DFT results

amorphous SiO2 with 4.1 Si-CH3 groups/nm², C atom (in CH2O2; bonded to H and 2 O, and to C of the surface) of reacted HCOOH (turned into C2H5O2 (with CH3 from the slab, on Si)), 0.69 nm⁻² coverage / r2SCAN+rVV10 (remark: one small patch, and a learned potential made the glass; other products may be lower) / C–H bond length 1.10 Å / minimum bond distance r_min(C–O) 1.41 Å / longest C–O bond length 1.42 Å / d(C_ads–C_surf) 1.51 Å / z coordinate relative to the highest non-hydrogen atom of the slab without adsorbate -0.3 Å